DFT results

At the PBEsol ΔSCF on r²SCAN geometries level, a Zr atom occupying an Y lattice site in C-type Y2O3 (charge +1, on the Y site with 6 O at 2.25 to 2.33 Å, atom: Y with 6 O at 2.25 to 2.37 Å, 3.5 Å from the defect) (remark: such values missed their lab check, which had only other elements) shows an Y 3d binding energy shift with respect to the corresponding site in the pristine bulk of 0.34 eV and an Y 3d XPS chemical shift vs. the mean of all yttrium sites in the defect-free crystal of 0.42 eV. According to PBEsol ΔSCF on HSE06 geometries, a Y atom (bonded to 6 O at 2.17 to 2.40 Å; 5.4 Å into the amorphous Y2O3 from the interface) in a stack of amorphous SiO2 with an amorphous Y2O3 overlayer (remark: atoms' shifts narrowly missed their lab check; one small model of the interface) has an EB − ⟨EB⟩ for Y 3d (average taken inside the amorphous Y2O3) of -0.34 eV, an initial-state Y 3d core-level shift with respect to the average line position inside the a-Y2O3 of -0.35 eV and an electronic relaxation contribution to the Y 3d BE shift from the average over interior yttrium atoms of the amorphous Y2O3 of 0.01 eV. According to PBEsol ΔSCF on r²SCAN geometries, Y on Ge's site in diamond-cubic Ge (space group Fd-3m) (at the measured lattice, charge +1, atom: Y with 10 Ge at 2.69 to 3.65 Å, part of the defect) (remark: such values missed their lab check, which had only other elements; one k-point can split like atoms by about 0.3 eV; less sure, as charge may have moved towards the hole) has an Y 3d BE shift referenced to the yttrium-on-germanium defect with charge -1 of -0.47 eV.